At the harmonic transition-state theory on optB88-vdW//rev-vdW-DF2 level, the surface reaction Ru(CH2CHCH2)* + O* ⟶ Ru(CH2CCH2)* + OH* on the Ru(0001) slab (remark: the same calculation in rev-vdW-DF2 missed its lab check on barriers) shows a log10 of the forward rate constant in s⁻¹ (200 °C, per site at unit coverages) of -6.5, a log10 of the forward rate constant in s⁻¹ (300 °C, per site at unit coverages) of -3.2, a log10 of the forward rate constant in s⁻¹ (400 °C, per site at unit coverages) of -0.9 and a log10 of the backward rate constant in s⁻¹ (300 °C, per site at unit coverages) of 3.5.

According to harmonic transition-state theory on optB88-vdW//rev-vdW-DF2, the reaction MoCp(CO)2(NO)* → Mo(cyclo[CCHCHCHCH])(CO)2(NO)* + H* on Mo(110) precovered with 4.6 H per nm² (A = 1.75 nm²) (remark: the same calculation in rev-vdW-DF2 missed its lab check on clean surfaces' barriers; the barrier may be too high, as the path starts above the reactants' lowest state; may be too fast, as any rise to the separated fragments isn't counted) has a log10 of the forward rate constant in s⁻¹ (200 °C) of -1.0, a log10 of the forward rate constant in s⁻¹ (300 °C) of 1.6, a log10 of the forward rate constant in s⁻¹ (400 °C) of 3.5 and a log10 of the reaction probability per collision from the gas (300 °C, if the layer doesn't block it) of 0.0.

At the harmonic transition-state theory on r2SCAN+rVV10//rev-vdW-DF2 level, bond scission in MoF2* yielding MoF* + F* on hexagonal MoSi2(10-11) terminated by Si atoms (remark: the same calculation in rev-vdW-DF2 missed its lab check on barriers; the saddle has no imaginary mode on a rigid slab; the surface itself rearranges; the saddle is mainly another motion than the bond's breaking) shows a log10 of the forward rate constant in s⁻¹ (200 °C) of 6.8, a log10 of the forward rate constant in s⁻¹ (300 °C) of 7.9, a log10 of the forward rate constant in s⁻¹ (400 °C) of 8.6 and a log10 of the backward rate constant in s⁻¹ (300 °C, per site at unit coverages) of 2.1.

At the harmonic transition-state theory on r2SCAN+rVV10//rev-vdW-DF2 level, cyclo[CCCH2CH2CHCHCH2CH]* + * → cyclo[CCCH2CH2CCHCH2CH]* + H* over Rh(211) (remark: the same calculation in rev-vdW-DF2 missed its lab check on barriers; the slab's lower magnetic state isn't used) shows a log10 of the forward rate constant in s⁻¹ (200 °C) of 6.7, a log10 of the forward rate constant in s⁻¹ (300 °C) of 7.8, a log10 of the forward rate constant in s⁻¹ (400 °C) of 8.7 and a log10 of the backward rate constant in s⁻¹ (300 °C, per site at unit coverages) of 8.6.

According to harmonic transition-state theory on optB88-vdW//rev-vdW-DF2, the reaction Ti(N(CH3)2)2Cl2* → Ti(N(CH3)2)Cl2* + N(CH3)2* on Si-terminated C54-TiSi2(111) (remark: the same calculation in rev-vdW-DF2 missed its lab check on barriers) has a log10 of the forward rate constant in s⁻¹ (200 °C) of 10.0, a log10 of the forward rate constant in s⁻¹ (300 °C) of 10.6, a log10 of the forward rate constant in s⁻¹ (400 °C) of 11.1, a log10 of the backward rate constant in s⁻¹ (300 °C, per site at unit coverages) of 9.6 and a log10 of the reaction probability per collision from the gas (300 °C) of 0.0.

According to harmonic transition-state theory on RPBE//rev-vdW-DF2, the reaction Al(CH3)3* → Al(CH3)2* + CH3* on Al-terminated θ-CuAl2(001) precovered with 8.2 Cl per nm² (1.46 nm² cell) (remark: the surface itself rearranges; the layer rearranges into a higher form than its reference, and a lower one may exist; may be too fast, as any rise to the separated fragments isn't counted; the reactant is unbound in this method, so this means little) has a log10 of the forward rate constant in s⁻¹ (200 °C) of 4.3, a log10 of the forward rate constant in s⁻¹ (300 °C) of 5.9 and a log10 of the forward rate constant in s⁻¹ (400 °C) of 7.0.

At the harmonic transition-state theory on optB88-vdW//rev-vdW-DF2 level, the reaction AlH2(Cp)* → AlH(Cp)* + H* on Al/Ir-terminated IrAl(110) (remark: the same calculation in rev-vdW-DF2 missed its lab check on barriers; a bond is so stretched that an adsorbate may be little more than its pieces; the saddle has no imaginary mode on a rigid slab) shows a log10 of the forward rate constant in s⁻¹ (200 °C) of 10.7, a log10 of the forward rate constant in s⁻¹ (300 °C) of 11.1 and a log10 of the forward rate constant in s⁻¹ (400 °C) of 11.4.

At the harmonic transition-state theory on r2SCAN+rVV10//rev-vdW-DF2 level, the reaction Ti(CH3CH(CH3)O)* + H* → Ti* + CH3CH(CH3)OH* on Al-terminated γ-TiAl(110) (remark: the same calculation in rev-vdW-DF2 missed its lab check on barriers; the energy of spin polarization is rev-vdW-DF2's; the saddle is only one stage's, and another may be higher; DFT didn't follow the whole path; the slab's lower magnetic state isn't used) shows a log10 of the forward rate constant in s⁻¹ (200 °C, per site at unit coverages) of -13.6, a log10 of the forward rate constant in s⁻¹ (300 °C, per site at unit coverages) of -8.8, a log10 of the forward rate constant in s⁻¹ (400 °C, per site at unit coverages) of -5.4 and a log10 of the backward rate constant in s⁻¹ (300 °C, per site at unit coverages) of 9.0.